Compound; Case; Method; Remark; ⁶⁷Zn NMR quadrupolar coupling parameter C_Q [MHz]; Quadrupole asymmetry parameter η
low-density amorphous InGaZnO4 (4.75 g/cm³); Zn atom (bonded to 4 O at 1.87 to 2.11 Å), no defects, quench #3; DFT (r2SCAN); "such values missed their lab check; a learned potential made the glass"; -28.0; 0.45